IrCo9 [P-6m2, No. 187], Ni substitutional on Co (site 4 of 5), with 11.1% nickel by PBEsol => a 2.519 angstrom, c-axis lattice parameter 19.91 angstrom, average bond length at the dopant site (12 nearest neighbors) 2.485 angstrom, atomic volume change ΔΩ/Ω_0 0.109 %
Ca4Pd2N [I4/mmm], P substituting for N, 1 in 5 by r2SCAN => a 4.844 angstrom, c-axis lattice parameter 14.60 angstrom, average bond length at the dopant site (6 nearest neighbors) 2.667 angstrom, atomic volume change ΔΩ/Ω_0 4.945 %